* AlGa2B2N5 (space group No. 160), external pressure of 9 GPa: LAK atomic volume 8.9 Å³ per atom
* HgCdBeS3 (space group No. 156): GGA-PBEsol frequency of the lowest Γ-point optical mode (negative values denote imaginary frequencies) 28.99 cm^-1